Simulation summary

When rutile TiO₂ with 1 Gd_Ti and 1 H_i per 8-f.u. cell (minimum-energy configuration among those examined, no residual stress, sp. gr. P1, rutile parent-cell axes (a ≤ b)) is calculated with DFT (PBEsol) (remark: not checked against measurements; undoped rutile TiO2 comes out much too soft; includes local shifts around the defects), the average Ti polar off-centering along a is 0.088 angstrom, the average b-axis polar displacement of titanium atoms is 0.062 angstrom and the avg. Ti polar shift ∥ c is 0.013 angstrom.
When the cell's unreacted Si-H bonds (14, held in place) around the step BH3(g) + H* → BH2* + H2(g) (at a surface Si atom) on hydrogen-covered 2×1 silicon (001) surface (simulation cell of 2.4 nm²) is calculated with PBEsol Born charges (remark: not checked against measurements; rough, from few k-points), the integrated molar absorption coefficient summed over their IR stretching bands (before the step, field normal to the surface) is 187 km/mol.